Simulation summary

| compound | symmetry | case | method | remark | result |
|---|---|---|---|---|---|
| gaseous GeMe3Cl | - | name: chlorotrimethylgermane | B2GP-PLYP-D3(BJ)//ωB97X-D3(BJ) | not checked against measurements | vertical ionization potential 10.22 eV; adiabatic ionization potential 9.50 eV |
| monoclinic hafnia | - | diffusion of O-site F via O vacancies, path: the lowest for long-range travel within one plane, charge +1 | HSE06 | a rival form or path lies close; not checked against measurements | lowest principal component of the activation elastic dipole tensor, transition state minus the orientation average of the ground state (positive if the crystal expands) -7.8 eV; intermediate principal value of the saddle-point elastic dipole tensor relative to the orientation-averaged ground state (positive = expansive) -0.5 eV; ΔP_max, largest principal elastic dipole of the transition state after subtracting the orientation-averaged ground-state dipole (positive for dilatation of the crystal) 5.7 eV |
| adsorbed CCCCC on Si-terminated NbSi2(10-12) | - | - | rev-vdW-DF2 | - | nearest surface Si distance from adsorbate C 1.87 Å; nearest surface Nb distance from adsorbate C 2.31 Å; max. C-C bond length (adsorbate) 1.43 Å |
| Mn replacing Al at the (211) twin in θ CuAl2 | - | one solute atom per 0.74 nm² | r2SCAN | not checked against measurements | Rice-Wang ΔW_sep per solute, no solute migration to a better surface site after cleavage (< 0 embrittling) 0.53 eV; ΔW_sep per unit area, no solute redistribution after cleavage 0.12 J m⁻²; as-cleaved fracture-surface segregation energy relative to substitutional solute in bulk CuAl2 (negative = attractive) 0.11 eV |
| a-Al2O3 slab with 7.2 surface OH per nm² | - | reaction [C2H3O2]* + WF6 → F* + [C2H3O2]WF5* at a full inhibitor layer of acetic acid (bound by AcOH + OH* → C2H3O2* + H2O; 5.4 per nm²), 1.11 nm² cell | optB88-vdW//r2SCAN+rVV10 | not checked against measurements; one patch of a glass that a learned potential made; other bonds change too; the reference layer relaxed to a lower form; the slab has a lower form | reaction energy to the adsorbed products, relative to the separated reactants 0.14 eV |
| bare Mo(110) | - | reaction Mo(C6H6)2 → C12H11Mo* + H* (by C-H scission), 1.12 nm² cell | rev-vdW-DF2//r2SCAN+rVV10 | r2SCAN+rVV10 missed its lab check on barriers; a structure isn't fully relaxed; crowded by its periodic images | TS energy relative to separated reactants -2.93 eV |
| Mg4Rh7P6 | Im-3m, cubic | r2SCAN structure | HSE06 + Boltzmann transport with a constant relaxation time | the same calculation in r2SCAN missed its lab check on Hall coefficients for a constant mean free path | 295 K ordinary Hall coeff. (low field, − for electrons, + for holes) 10.6 ×10⁻¹⁰ m³/C |
| clean ruthenium (0001) surface | - | H2O adsorbed on a full inhibitor layer of hexafluoroacetylacetone (enol) (bound by Hhfac → C5HO2F6* + ½ H2; 2.5 per nm²), 1.57 nm² cell, gas at 10 Pa | transition-state theory on rev-vdW-DF2//r2SCAN+rVV10 | r2SCAN+rVV10 missed its lab check on layers' densities and losses; includes a rearrangement of the surface | lg θeq for molecular adsorption at 250 °C, with no reactions considered -6.5 |
| solid Mo(C5H5)(CF3)(CO)3 (CF3 has SMILES F[C-](F)F) | - | molecular crystal, space group P1, 1 formula unit per primitive cell | rev-vdW-DF2 | - | mean Mo–C bond distance 2.221 Å; minimum intermolecular F–H distance 2.39 Å; minimum intermolecular F–C distance 2.96 Å; minimum intermolecular O–H distance 2.52 Å; minimum intermolecular Mo–O distance 4.20 Å |
| GaN (gallium nitride) | - | Pt incorporated on the Ga sublattice | r2SCAN | - | nearest-neighbor Pt-N distance (charge state 0) 2.10 Å; Pt dopant offset from the lattice site at q = 0 0.03 Å; nearest-neighbor Pt-N distance (charge state -1) 2.07 Å; Pt dopant offset from the lattice site at q = -1 0.36 Å; nearest-neighbor Pt-N distance (charge state -2) 2.06 Å; Pt dopant offset from the lattice site at q = -2 0.56 Å |
| gaseous Si(SiH3)3 | - | name: tris(silyl)silicon | binary-encounter-Bethe (BEB) theory on Hartree-Fock orbitals with an ωB97M-V threshold | not checked against measurements | Maxwellian EII rate coefficient at kT_e = 2 eV 7.8e-16 m³/s; Maxwellian EII rate coefficient at kT_e = 3 eV 5.2e-15 m³/s; Maxwellian EII rate coefficient at kT_e = 5 eV 3e-14 m³/s; Maxwellian EII rate coefficient at kT_e = 10 eV 1.4e-13 m³/s |
| gas-phase dissociative electron attachment e⁻ + MoCp2 → MoCp + Cp⁻ | - | - | PBE0-D3(BJ)//ωB97X-D3(BJ) | not checked against measurements | Eth (thermochemical, 0 K) 3.58 eV |